ZnAl3 (#123)
functional: LDA (VWN)
remark: doubtful
mean Fermi velocity: 10.41 10⁵ m/s

AgSnBi (#107)
functional: BLYP
remark: doubtful
mean Fermi velocity: 7.885 10⁵ m/s

L12-ordered AgCu3
functional: TM
remark: doubtful
mean Fermi velocity: 8.456 10⁵ m/s

MgZr2Ti (#123)
functional: HSE06
remark: doubtful
mean Fermi velocity: 3.208 10⁵ m/s